When RbZr5ON5 [P21/m] is calculated with r2SCAN, the E_form is -1.94 eV/atom.
We ran r2SCAN on W₂ReC₃ [P6̄2m] and found that its E_form is -0.09 eV/atom.
We ran r2SCAN on Sc₈Zr₇N₆ [R3̄m] and found that its E_form is -1.23 eV/atom.
When SrNi₄B [Imma] is calculated with r2SCAN, the E_form is -0.16 eV/atom.